Computed values

Within r2SCAN + SOC, Rb2YGaBr6 (P21/c) is found to have a hole-band spin splitting of 0.00 meV, a valence-band spin-splitting constant of 0.00 eV Å, a SOC-induced conduction-band spin splitting of 0.00 meV and a spin-splitting coefficient α for conduction electrons of 0.00 eV Å.